Q: What does DFT (PBEsol) give for Ni on Al sites at the (211) twin boundary in θ-CuAl2 (solute coverage of one atom per 0.74 nm²) (remark: not checked against measurements)?
A: The ΔE_seg for the lowest-energy segregation site, bulk CuAl2 substitutional reference (negative = attractive) is -0.78 eV.

Q: What does r2SCAN meta-GGA give for Mn substituting for Cu at the coincidence interface of Al-terminated θ-CuAl2(001) with Ti(0001) (one solute atom per 1.08 nm², matched at 3:15 surface cells, rotated by 15°, Ti strained by 0.1% and -3.6%) (remark: not checked against measurements; an idealized interface, with no sites tried inside the Ti; the partner has distorted; the host has moments that may be an artifact; the interface was relaxed in a higher electronic state)?
A: The ΔE_seg for the lowest-energy segregation site, bulk CuAl2 substitutional reference (negative = attractive) is -0.30 eV.